crystal; space group; system; method; computed minimum direct band gap [eV]
LaVO4; I41/a; -; PBEsol; 3.192
O₃SrZn₂; Immm, #71; -4.5% (001) biaxial strain, out-of-plane dimension fixed; HSE06; 4.011
ordered AgGa₀.₅Al₀.₅O₂; Pmma, #51; -; HSE06; 2.497
As₂BRb₃; C2/c, #15; +3.6% [001]/[010] shear strain; GLLB-SC; 3.535